First-principles data

- Al(CH2CHCH2)(CH3)2* dissociation into Al(CH2CHCH2)(CH3)* and CH3* on the Al/Ir-terminated IrAl(110) surface: r²SCAN+rVV10//rev-vdW-DF2 (remark: the same calculation in rev-vdW-DF2 missed its lab check; close to its periodic image, so may depend on the cell's size) forward barrier Ea,fwd, referenced to the adsorbed reactant 0.29 eV, Ea,app (from the gas-phase reactant) -2.94 eV
- detachment of the CCH2CH2CHCHCH2CH2CH ring from Ir(cyclo[CCH2CH2CHCHCH2CH2CH])* on Ir(211), with both the ring and Ir remaining adsorbed: r²SCAN+rVV10//rev-vdW-DF2 (remark: the same calculation in rev-vdW-DF2 missed its lab check; a much lower path may exist) forward barrier Ea,fwd, referenced to the adsorbed reactant 1.94 eV
- reaction Cu(CH3CH(CH2)CH3)* → Cu(CH3C(CH2)CH3)* + H* on Al-terminated θ-CuAl2(001): rev-vdW-DF2 (remark: this method missed its lab check; the barrier may be too low, as DFT didn't follow the whole path) forward barrier Ea,fwd, referenced to the adsorbed reactant 0.71 eV
- *NH2N → *NH2 + *N over Rh(111): rev-vdW-DF2 (remark: this method missed its lab check) forward barrier Ea,fwd, referenced to the adsorbed reactant 0.81 eV
- CH3CH2CH3(ads) → CH3CH2CH2(ads) + H(ads) on HfSi(210) (Si termination, b < c < a setting): optB88-vdW//rev-vdW-DF2 (remark: the same calculation in rev-vdW-DF2 missed its lab check) forward barrier Ea,fwd, referenced to the adsorbed reactant 1.14 eV, Ea,app (from the gas-phase reactant) 0.60 eV
- CCC* → C2* + C* on Si-terminated tetragonal MoSi2(112): r²SCAN+rVV10//rev-vdW-DF2 (remark: the same calculation in rev-vdW-DF2 missed its lab check; the surface itself rearranges) forward barrier Ea,fwd, referenced to the adsorbed reactant 1.99 eV
- H2* → 2 H* on Cp-precovered Ru(0001) (2.5 Cp/nm²), slab area 1.59 × 10⁻¹⁴ cm² per cell: rev-vdW-DF2 (remark: this method missed its lab check on clean surfaces' barriers; an adsorbed state may be short-lived; the top lies below the separated reactants or products) forward barrier Ea,fwd, referenced to the adsorbed reactant -0.03 eV
- formation of Al(C2H5)* and CH3CH(CH3)O* from Al(CH3CH(CH3)O)(C2H5)* on the Al3Ti(110) surface terminated by aluminum: r²SCAN+rVV10//rev-vdW-DF2 (remark: the same calculation in rev-vdW-DF2 missed its lab check; the saddle has no imaginary mode on a rigid slab) forward barrier Ea,fwd, referenced to the adsorbed reactant 0.57 eV